r2SCAN predicts that Au<sub>3</sub>Cu<sub>6</sub>Si(001) (space group C2/m) has a specific surface energy of 1.1 J/m2.
r2SCAN gives AlO<sub>6</sub>V<sub>3</sub>(21-34) (space group R-3) a specific surface energy of 1.4 J/m2.
r2SCAN gives the (8-3-52) surface of Zr6Ru6OsAl (space group R-3) a specific surface energy of 2.6 J/m2.
r2SCAN gives P<sub>2</sub>Zr(001) (space group P4/nmm) a specific surface energy of 0.9 J/m2.